Calculated properties

According to r2SCAN+D3(BJ), In(Si) (next to 3 C) in CSi3 (R3m, No. 160) (sublattice concentration 1/21) has a DOS near EF (about ±0.4 eV) of 0.115 states/eV per atom.